Simulation summary

crystal	case	method	remark	result
TiBr4 adsorbed on bare TiN(100)	coverage 0.86 per nm², intact	r²SCAN+rVV10	-	q_ads (Bader, net) -0.89 e; work function change upon adsorption 1.31 eV
CH4 on bare beta-Mo2N(001)	undissociated, 0.69 molecules/nm²	r²SCAN+rVV10	the surface is metastable, as it has a lower form	q_ads (Bader, net) -0.04 e; work function change upon adsorption -0.22 eV
(3-aminopropyl)triethoxysilane adsorbed on Mo(110), with half a layer of O in threefold hollows (2×1)	coverage 0.55 per nm², intact	r²SCAN+rVV10	-	q_ads (Bader, net) 0.14 e; work function change upon adsorption -0.79 eV
CHNCH2CH2N adsorbed on Al/Ni-terminated NiAl(110)	-	rev-vdW-DF2	-	total net Bader charge summed over the adsorbate atoms -2.45 e; ΔΦ upon adsorption (1 adsorbate per 0.94 nm²) -0.85 eV; highest unscaled harmonic adsorbate frequency ω_max 2976 cm-1
N2H4 on Cp-precovered Ru(0001) (1.3 Cp/nm²)	A = 1.59 nm²	rev-vdW-DF2	-	total net Bader charge summed over the adsorbate atoms 0.14 e; adsorption-induced work function change -0.68 eV; highest unscaled harmonic adsorbate frequency ω_max 3361 cm-1
CH2CH adsorbed on the N-precovered (13.8 nm⁻²), Al/Sc-terminated Al3Sc(111) surface	A = 1.16 nm²	rev-vdW-DF2	the surface itself rearranges; the layer rearranges into a higher form than its reference, and a lower one may exist; the layer has a lower arrangement that the search missed; the layer is metastable	total net Bader charge summed over the adsorbate atoms -2.11 e; adsorption-induced work function change -0.43 eV; highest unscaled harmonic adsorbate frequency ω_max 2923 cm-1
BCl3 adsorption on isolated single-layer h-BN without a substrate	undissociated, 0.74 molecules/nm²	r²SCAN+rVV10	-	q_ads (Bader, net) -0.01 e; shift in the local vacuum level above the surface upon adsorption 0.03 eV
adsorbed CH2CC on ε-TaN(10-11) (N termination)	-	rev-vdW-DF2	-	total net Bader charge summed over the adsorbate atoms -1.46 e; ΔΦ upon adsorption (1 adsorbate per 1.12 nm²) 0.26 eV; highest unscaled harmonic adsorbate frequency ω_max 3046 cm-1
atomic H adsorbed on Al-terminated θ-CuAl2(001) precovered with 13.7 O per nm²	A = 1.46 nm²	rev-vdW-DF2	the surface itself rearranges; the layer rearranges into a lower form than its reference; the layer has a lower arrangement that the search missed; may include a further rebuilding of the surface	total net Bader charge summed over the adsorbate atoms -0.58 e; adsorption-induced work function change -0.01 eV; highest unscaled harmonic adsorbate frequency ω_max 1542 cm-1
surface-bound CHC on aluminum-terminated RuAl(100)	-	rev-vdW-DF2	-	total net Bader charge summed over the adsorbate atoms -2.07 e; ΔΦ upon adsorption (1 adsorbate per 1.07 nm²) 0.27 eV; highest unscaled harmonic adsorbate frequency ω_max 2949 cm-1
TiF4 on clean Ir(111)	undissociated, 0.98 molecules/nm²	r²SCAN+rVV10	-	q_ads (Bader, net) -0.38 e; work function change upon adsorption 0.61 eV
SiF(CH3)2 adsorbed on W(110)	-	rev-vdW-DF2	-	total net Bader charge summed over the adsorbate atoms -0.36 e; ΔΦ upon adsorption (1 adsorbate per 1.14 nm²) -0.55 eV; highest unscaled harmonic adsorbate frequency ω_max 3037 cm-1